Computed values

Q: What does r2SCAN linear response give for KFeS2 (No. 122)?
A: The spin-wave bandwidth (linear response) is 192 meV, the θ_CW (linear response) is -1474 K and the magnon velocity from linear response is 69.6 km s⁻¹.

Task: estimate the r2SCAN linear response result for RbPbBiFe2S6 (No. 12).
Answer: spin-wave bandwidth (linear response) 152 meV, θ_CW (linear response) -1205 K and magnon velocity from linear response 62.4 km s⁻¹

Q: What does r2SCAN linear response give for Fe2Se3 (C2/m)?
A: The spin-wave bandwidth (linear response) is 296 meV, the θ_CW (linear response) is -1317 K, the magnon velocity from linear response is 95.4 km s⁻¹ and the mean-field Néel temperature T_N from linear-response theory is 1852 K.

Task: estimate the r2SCAN linear response result for SrCuO2 (No. 131).
Answer: spin-wave bandwidth (linear response) 659 meV and magnon velocity from linear response 254.0 km s⁻¹